| crystal | space group | system | method | remark | result |
|---|---|---|---|---|---|
| 4H-SiC | - | Mnᵢ, 4H polytype, +1 charge state, free-carrier scattering neglected, directionally averaged | HSE06 (partly with r²SCAN force constants) + T-matrix and Boltzmann transport | the same calculation in r2SCAN missed its lab check on dopants that give free carriers; the defect's scattering is probably a little low | lattice thermal conductivity at 300 K for a defect concentration of 1 × 10¹⁷ cm⁻³ 471 W/(m K); κ_ph (T = 300 K, n_def = 1 × 10¹⁸ cm⁻³) 464 W/(m K); lattice heat conductivity for 1 × 10¹⁹ defects per cubic centimeter at 300 K 408 W/(m K); lattice thermal conductivity (LTC) with 1 × 10^20 defects/cm^3 at T = 300 K 234 W/(m K); phonon thermal conductivity at 300 K and a defect density of 1 × 10²¹ cm⁻³ 90.1 W/(m K) |
| C | Fd-3m | F on C's site, charge +2, 1 unpaired electron, no free-carrier scattering | r²SCAN + T-matrix and Boltzmann transport | this method missed its lab check on dopants that give free carriers; leaves out scattering by the defect's spin or reorientation | lattice thermal conductivity at 300 K for a defect concentration of 1 × 10¹⁷ cm⁻³ 2320 W/(m K); κ_ph (T = 300 K, n_def = 1 × 10¹⁸ cm⁻³) 2190 W/(m K); lattice heat conductivity for 1 × 10¹⁹ defects per cubic centimeter at 300 K 1560 W/(m K); lattice thermal conductivity (LTC) with 1 × 10^20 defects/cm^3 at T = 300 K 634 W/(m K) |
| corundum (Al₂O₃) | - | Co_{Al}, neutral charge state, defect density 1×10²⁰ cm⁻³ | r²SCAN + T-matrix and Boltzmann transport | this method missed its lab check | in-plane (⊥ c) lattice thermal conductivity at 300 K 36.3 W/(m K); κ_L ∥ c at 300 K 37.7 W/(m K) |
| B4 ZnO | - | Ti_{Zn}, defect charge +2, conc. 1E20 cm-3, w/o free-carrier scattering, directional avg. | r²SCAN + T-matrix and Boltzmann transport | this method missed its lab check on dopants that give free carriers | lattice thermal conductivity κ_L at 300 K in the mass-only approximation for defect scattering 47.0 W/(m K) |
| diamond-cubic Ge | - | P_{Ge}, charge state +1, free-carrier scattering neglected, defect concentration 1 × 10²⁰ cm⁻³ | HSE06 (partly with r²SCAN force constants) + T-matrix and Boltzmann transport | the same calculation in r2SCAN missed its lab check on dopants that give free carriers | lattice thermal conductivity at 300 K with a boundary scattering length of 20 nm 8.08 W/(m K); lattice thermal conductivity at 300 K with a boundary scattering length of 100 nm 17.6 W/(m K); lattice thermal conductivity at 300 K with a boundary scattering length of 1000 nm 33.2 W/(m K) |
| cubic GaAs | - | Ge_{As}, charge state -1, free-carrier scattering neglected, defect concentration 1 × 10²⁰ cm⁻³ | HSE06 (partly with r²SCAN force constants) + T-matrix and Boltzmann transport | the same calculation in r2SCAN missed its lab check on dopants that give free carriers; the defect's scattering is probably a little low; the change in the bonds probably reaches beyond the atoms calculated | κ_lat at 300 K with the defect modeled as a pure force-constant perturbation 42.9 W/(m K) |
| α-Ga₂O₃ | R3̄c | Mo_{Ga}, q = +3, without phonon-carrier scattering, orientational average | HSE06 (partly with r²SCAN force constants) + T-matrix and Boltzmann transport | the same calculation in r2SCAN missed its lab check on dopants that give free carriers; the defect's scattering is probably a little low; the change in the bonds probably reaches beyond the atoms calculated | lattice thermal conductivity at 300 K for a defect concentration of 1 × 10¹⁷ cm⁻³ 14.7 W/(m K); κ_ph (T = 300 K, n_def = 1 × 10¹⁸ cm⁻³) 14.7 W/(m K); lattice heat conductivity for 1 × 10¹⁹ defects per cubic centimeter at 300 K 14.4 W/(m K); lattice thermal conductivity (LTC) with 1 × 10^20 defects/cm^3 at T = 300 K 12.3 W/(m K); phonon thermal conductivity at 300 K and a defect density of 1 × 10²¹ cm⁻³ 7.07 W/(m K) |
| zinc-blende GaP | F4̄3m | Si_{Ga}, charge state +1, free-carrier scattering neglected | HSE06 (partly with r²SCAN force constants) + T-matrix and Boltzmann transport | the same calculation in r2SCAN missed its lab check on dopants that give free carriers; the defect's scattering is probably a little low | lattice thermal conductivity at 300 K for a defect concentration of 1 × 10¹⁷ cm⁻³ 114 W/(m K); κ_ph (T = 300 K, n_def = 1 × 10¹⁸ cm⁻³) 113 W/(m K); lattice heat conductivity for 1 × 10¹⁹ defects per cubic centimeter at 300 K 108 W/(m K); lattice thermal conductivity (LTC) with 1 × 10^20 defects/cm^3 at T = 300 K 77.4 W/(m K); phonon thermal conductivity at 300 K and a defect density of 1 × 10²¹ cm⁻³ 32.8 W/(m K) |